Crystal, Symmetry, System, Method, Remark, Result
wurtzite aluminium nitride, -, "Ti-O pair (TiAl–ON), ground-state configuration in each charge state", DFT-HSE06, not checked against measurements, "acceptor ionization energy (0/-) 5.29 eV; dε(0/-1)/dP, referenced to the VBM 12 meV/GPa; pressure coefficient of the (0/-1) transition level relative to the conduction band, as depth below the CBM 32 meV/GPa"
hafnium zirconate (HfZrO4), "Pc, no. 7", "W-La pair (WHf–LaZr), atomically ordered alloy, global-minimum geometry for each charge state q", DFT-r2SCAN, not checked against measurements, "(+/0) charge transition level above the VBM 2.57 eV; dε(+1/0)/dP, referenced to the VBM -2 meV/GPa; pressure coefficient of the (+1/0) transition level relative to the conduction band, as depth below the CBM 15 meV/GPa"